First-principles data

## third saddle point on the aqueous path for Hf-O bond breaking in Hf(OH)F₂-OHf(OH)₃ (cluster model for HfO₂) by HF and H₃O⁺, 3 further explicit waters, etchant at 1 mol/L, its parts already together, a path on which the metal first binds the new group; at this point: Hf-O breaks
B3LYP-D4/C-PCM results
hafnium–oxygen separation along the bond to the leaving group: 2.899 Å
imaginary-mode frequency νi (magnitude): 107 cm-1

## exchange reaction HfH₃(CH₃O)(g) + SiH₄(g) → HfH₄(g) + SiH₃OCH₃(g)
ωB97X-D3(BJ) results
distance between the Hf and O atoms of the reacting bond in the first reactant: 1.88 Å
Mayer bond index for the Hf-O bond that reacts in the first reactant: 1.14
first reactant's Hirshfeld charge on hafnium: 0.73 e
r(Si-H) for the reacting bond of reactant 2: 1.48 Å
Mayer bond order of the second reactant's reacting silicon–hydrogen bond: 0.96
Hirshfeld atomic charge q(Si) in the second reactant: 0.29 e

## third TS of the aqueous Hf(OH)₃-OHf(OH)₃ + HF reaction (Hf-O bond-breaking pathway, cluster model of HfO₂), no further explicit waters, etchant at 1 mol/L, a path on which the metal first binds the new group; at this point: Hf-O breaks
B3LYP-D4/C-PCM results
hafnium–oxygen separation along the bond to the leaving group: 3.397 Å
imaginary-mode frequency νi (magnitude): 85 cm-1

## the transition state of the gas-phase protolysis Hf(CH3O)3(NH2) + NH3 → Hf(CH3O)2(NH2)2 + CH3OH, singlet path
ωB97X-D3(BJ) results
Hf-O distance (breaking bond): 2.26 Å
Mayer bond order of the scissile hafnium–oxygen bond: 0.45
H-N distance (breaking bond): 1.36 Å
Mayer bond order of the scissile hydrogen–nitrogen bond: 0.40
r(Hf–N) for the bond being formed: 2.24 Å
Mayer bond index for the forming Hf-N bond: 0.65

## fourth intermediate in the aqueous cleavage of the Hf-O bond of Hf(OH)3-OHf(OH)3 (a cluster model of HfO2) by H3PO4, no further explicit waters, etchant at 1 mol/L, a path on which the metal first binds the new group; at this point: with the bond whole and a new group other than water on the metal
B3LYP-D4/C-PCM results
hafnium–oxygen separation along the bond to the leaving group: 2.122 Å

## third intermediate in the aqueous cleavage of the Hf-O bond of HfF3-OHf(OH)3 (a cluster model of HfO2) by H2O2 (keeping its O-O bond), 3 further explicit waters, etchant at 1 mol/L, a path on which the metal first binds the new group; at this point: with the bond whole and a new group other than water on the metal
B3LYP-D4/C-PCM results
hafnium–oxygen separation along the bond to the leaving group: 2.215 Å